Q: What does r2SCAN + SOC give for holes in SrHfO3 (strontium hafnium oxide) [Imma]?
A: The maximum S²σ/τ at 300 K is 32 ×10¹⁰ W/(m K² s), the maximum S²σ/τ at 600 K is 58 ×10¹⁰ W/(m K² s) and the maximum S²σ/τ at 900 K is 68 ×10¹⁰ W/(m K² s).

Task: estimate the HSE06 + SOC result for negative charge carriers (e⁻) in CsVO3 (cesium vanadium trioxide) [Pbcm] (remark: The electrons are so heavy that they may hop rather than move in bands, which the calculation assumes).
Answer: maximum S²σ/τ at 300 K 12 ×10¹⁰ W/(m K² s), maximum S²σ/τ at 600 K 18 ×10¹⁰ W/(m K² s) and maximum S²σ/τ at 900 K 19 ×10¹⁰ W/(m K² s)

Task: estimate the r2SCAN + SOC result for holes in Cs1 Pr1 S2 [R-3m].
Answer: maximum PF/τ at 300 K with a Seebeck coefficient of at least 100 μV/K in magnitude 13 ×10¹⁰ W/(m K² s)

Q: What does r2SCAN + SOC give for holes in Cu1 In1 S1 Te1 [R3m] (remark: The undoped crystal's own electrons and holes change the coefficient by 10 μV/K or more up to 10²¹ per cm³ at 300 K, up to 10²¹ at 600 K and up to 10²¹ at 900 K, and the second set's often at heavier doping and lower temperature too. Those values, of which some even have their sign reversed, hang on the overlap, and on giving electrons and holes the same relaxation time. r2SCAN can close a real gap. HSE06 gives these bands no gap)?
A: The maximum S²σ/τ at 300 K is 0.68 ×10¹⁰ W/(m K² s), the maximum S²σ/τ at 600 K is 2.1 ×10¹⁰ W/(m K² s) and the maximum S²σ/τ at 900 K is 2.2 ×10¹⁰ W/(m K² s).

Q: What does HSE06 + SOC give for negative charge carriers (e⁻) in ordered Mg0.25Cd0.5Zn0.25O [Imma]?
A: The maximum S²σ/τ at 300 K is 1.9 ×10¹⁰ W/(m K² s), the maximum S²σ/τ at 600 K is 5.4 ×10¹⁰ W/(m K² s) and the maximum S²σ/τ at 900 K is 9.7 ×10¹⁰ W/(m K² s).

Task: estimate the HSE06 + SOC result for negative charge carriers (e⁻) in ordered RuSb0.5As1.5 [Pm].
Answer: maximum S²σ/τ at 300 K 7.8 ×10¹⁰ W/(m K² s), maximum S²σ/τ at 600 K 27 ×10¹⁰ W/(m K² s) and maximum S²σ/τ at 900 K 54 ×10¹⁰ W/(m K² s)

Task: estimate the HSE06 + SOC result for holes in Ir2Se3 (iridium sesquiselenide) [R-3c].
Answer: maximum PF/τ at 300 K with a Seebeck coefficient of at least 100 μV/K in magnitude 3.5 ×10¹⁰ W/(m K² s)

Q: What does r2SCAN + SOC give for holes in Cd1 In4 P4 Se1 [R3m] (remark: The undoped crystal's own electrons and holes change the coefficient by 10 μV/K or more up to 10¹⁸ per cm³ at 900 K, and the second set's often at heavier doping and lower temperature too. Those values hang on the gap, and on giving electrons and holes the same relaxation time. r2SCAN usually makes a gap too narrow. HSE06 gives these bands a gap of 1.24 eV)?
A: The maximum S²σ/τ at 300 K is 5.0 ×10¹⁰ W/(m K² s), the maximum S²σ/τ at 600 K is 17 ×10¹⁰ W/(m K² s) and the maximum S²σ/τ at 900 K is 33 ×10¹⁰ W/(m K² s).